Calculated properties

Tl$_3$OF (P2$_1$/m) was studied in r²SCAN+rVV10, where its avg. Bader vol. (Tl) equals 30.6 Å³, its avg. Bader vol. (O) equals 14.9 Å³ and its avg. Bader vol. (F) equals 14.8 Å³.
Within r²SCAN, Cu$_3$Ba$_2$O$_4$Br$_2$ (I4/mmm) is found to have a shear elastic modulus of 24.8 GPa, a tensile modulus of 64.9 GPa, a ν of 0.31, a theoretical density of 5.03 g/cm³, a bulk modulus of 41.2 GPa and an A$_U$ of 2.5.
Sc2Pd4GaAl (P4/mmm) was studied in r²SCAN, where its L* (CIELAB colour) equals 69, its CIELAB a* equals 19, its CIELAB yellow-blue coordinate b* equals 8 and its metric chroma C*$_{ab}$ equals 20.
Ca2Ru2As2N (C2/m) was studied in r²SCAN, where its abs(C$_Q$) for Ru equals 31.7 MHz, its position of the highest-frequency peak in the ruthenium NQR spectrum equals 9.14 MHz, its principal EFG component V$_{zz}$ at the As site equals -6.48 ×10²¹ V/m², its As quadrupolar asymmetry parameter η$_Q$ equals 0.92, its abs(C$_Q$) for As equals 48.7 MHz and its position of the highest-frequency peak in the arsenic NQR spectrum equals 27.6 MHz.
Within r²SCAN+U, rhombohedral LaFeO3 (R-3c) is found to have an electron effective mass m$_n$* (density of states) of 26 m₀, an effective conduction band density of states (300 K) of 3.3e+21 cm^-3, a separation between the lowest conduction band and the next one of the same spin of 0.03 eV, an effective mass of a hole (m*$_h$) of 1.1 m₀, a density of states effective mass of holes of 3.5 m₀ and an effective density of states in the valence band at 300 K of 1.6e+20 cm^-3.
Ga$_2$ZnFeBa (P4/mmm) was studied in r²SCAN, where its mean net atomic charge of Ba from Bader analysis equals 1.17 e, its mean net atomic charge of Fe from Bader analysis equals -0.32 e, its mean net atomic charge of Zn from Bader analysis equals -0.22 e and its mean net atomic charge of Ga from Bader analysis equals -0.31 e.
Within r²SCAN, GaYLa$_2$O (P4/mmm) is found to have a mean net atomic charge of La from Bader analysis of 1.06 e, a mean net atomic charge of Y from Bader analysis of 1.27 e, a mean net atomic charge of Ga from Bader analysis of -1.87 e and a mean net atomic charge of O from Bader analysis of -1.53 e.
GdCoSi3 (I4mm) was studied in r²SCAN, where its Si 3p PDOS per atom integrated over occupied states equals 2.7 and its occupied Si 3p band centre relative to E$_F$ equals -4.18 eV.
Within r²SCAN, 193Ir Mössbauer spectroscopy of IrCa$_2$ (I4/mcm) is found to have a chemical isomer shift of Ir relative to iridium metal of 1.49 mm/s.
Within r²SCAN, Al$_7$Fe$_5$Sc (Imm2) is found to have a mean net atomic charge of Sc from Bader analysis of 1.52 e, a mean net atomic charge of Fe from Bader analysis of -1.60 e and a mean net atomic charge of Al from Bader analysis of 0.93 e.
RaCs$_2$I$_4$ (C2/m) was studied in r²SCAN+rVV10, where its atomic volume equals 52 Å3/atom.
CuLiNaH$_3$ (P2$_1$/m) was studied in r²SCAN, where its abs(C$_Q$) for Li equals 0.066 MHz, its position of the highest-frequency peak in the lithium NQR spectrum equals 0.033 MHz, its principal EFG component V$_{zz}$ at the Cu site equals -7.02 ×10²¹ V/m², its Cu quadrupolar asymmetry parameter η$_Q$ equals 0.88, its abs(C$_Q$) for Cu equals 37.3 MHz and its position of the highest-frequency peak in the copper NQR spectrum equals 20.9 MHz.